Computed values

bare (110) face of tungsten, reaction Hf(MeCp)2Me(OMe) → C14H19HfO* + H* (by C-H scission; Hf(MeCp)2Me(OMe) = methoxo(methyl)bis(methylcyclopentadienyl)hafnium) at a full inhibitor layer of 3-hexyne (bound by hexyne → C6H9* + ½ H2; 3.4 per nm²), 1.48 nm² periodic slab, gas held at 10 Pa; transition-state theory on rev-vdW-DF2//r²SCAN+rVV10 (remark: not checked against measurements; a product has no bond to the surface, and might desorb; with estimated vibrations); log10(k_−1/s⁻¹) for the reverse step at 250 °C: 4.4
a-Si₂N₂O with mixed termination (1.7 NH₂ + 3.4 OH + 3.4 NH per nm²), reaction O-H* + HfCl4 → O-HfCl3* + HCl, 1.18 nm² periodic slab, gas held at 10 Pa; transition-state theory on rev-vdW-DF2//r²SCAN+rVV10 (remark: this method missed its lab check on sticking probabilities; its edge-sharing tetrahedra may be unusually reactive; one patch of a glass that a learned potential made; the adsorbed by-product has given its proton to another atom; the saddle may be that of another motion; the slab has a lower form); log10(k_−1/s⁻¹) for the reverse step at 250 °C: 10.9